{"compound": "CaF2", "space_group": "Fm-3m", "system": "O on F's site next to Y on Ca's site, in its lowest form at each charge", "method": "HSE06 hybrid DFT", "remark": "not checked against measurements", "relaxation volume in charge state 0 [Å^3]": 0.0, "strain derivative of the formation energy in charge state 0 under tensile biaxial strain in the (001) plane [meV/%]": 0, "formation energy change per unit tensile strain under [110] uniaxial stress, defect charge 0 [meV/%]": 0}
{"compound": "BN", "space_group": "F-43m", "system": "complex of O incorporated on the N sublattice and Be incorporated on the B sublattice (O_N–Be_B), ground-state configuration in each charge state", "method": "DD-r2SCAN", "remark": "not checked against measurements", "relaxation volume in charge state 0 [Å^3]": 2.2, "strain derivative of the formation energy in charge state 0 under tensile biaxial strain in the (001) plane [meV/%]": -89, "lowest slope of formation energy vs. tensile strain among defect orientations, uniaxial stress along [110], charge 0 [meV/%]": -51, "dE_f/dε for uniaxial stress ∥ [110] (ε > 0 in tension, q = 0, max. over orientations) [meV/%]": -40}